DFT results

Compound, Symmetry, Functional, Remark, Formation enthalpy [eV per atom]
AuKO8Se2, #2, DFT (LDA), doubtful: it includes the strain energy of another functional's geometry, -0.6
C4CuIr, #65, hybrid DFT (HSE06), -, 2.4
BrSbSe, #186, MS1, doubtful: it includes the strain energy of another functional's geometry, -0.4
Ge2Pd5Sc, #71, DFT (PBEsol), -, -0.6
ScRh4In3, Pmmm, MS-PBEl, -, -0.6
AgRhSi2, #11, PET-OMat-S (machine-learned potential), -, -0.2
Al4FeNiRu2, #99, PET-OMat-S (machine-learned potential), -, -0.6
HfNbMoS6, R3, rVV10, not the ground state, -1.1
AsOSiV, #51, DFT (PBEsol), -, -0.7
W3MoSi8, Cmmm, DFT (PBEsol), -, -0.5
As4GaIn4P, #160, WC, doubtful: it includes the strain energy of another functional's geometry, -0.2
AgC4P3, #46, DFT (LDA), doubtful: it includes the strain energy of another functional's geometry, 1.0
CuNbO3, #148, DFT (r2SCAN), -, -2.1
Yb4SiSe3, I4/mmm, PET-OMat-S (machine-learned potential), -, -1.5
HfNbPt2S8, #12, rVV10, -, -0.9
I2SeSr2, #164, PET-OMat-S+D3(BJ) (machine-learned potential), -, -2.0
AuF6Ta, #148, hybrid DFT (HSE06), doubtful: it includes the strain energy of another functional's geometry, -2.6
BiNi2O8Sb, #44, hybrid DFT (HSE06), -, -1.0
GaIrRhTi, #119, RPA@r²SCAN, -, -0.9
Cd2Mg3Pt2, #166, hybrid DFT (HSE06), -, -0.6
BrCl14Sb3, #87, MACE-MPA-0+D3(BJ) (machine-learned potential), -, -0.8
Ag3La2Ni, #25, SevenNet-0 (machine-learned potential), -, -0.3
C4MoTi2W, #12, r²SCAN+D3(BJ), -, -0.6
Mn5Mo2, #139, r²SCAN+rVV10, doubtful, 0.2
Fe5Ni6Sn, C2/m, MACE-MPA-0 (machine-learned potential), -, 0.0
CdHg3Te4, #121, DFT (LDA), doubtful: it includes the strain energy of another functional's geometry, -0.2
HfMnRhGe, F-43m, PET-OMat-S+D3(BJ) (machine-learned potential), -, -0.6
In3GaAl2Sb6, C222, AM05, doubtful: it includes the strain energy of another functional's geometry, -0.1
Ta3SnO8, P2, revTPSS, doubtful: it includes the strain energy of another functional's geometry, -2.4
Hf3SSe3Te2, P3m1, r²SCAN+D3(BJ), -, -1.4
MoIrSi, P-62m, WC, doubtful: it includes the strain energy of another functional's geometry, -0.5
AsFSr, #63, PBEsol+D3(BJ), doubtful: it includes the strain energy of another functional's geometry, -2.4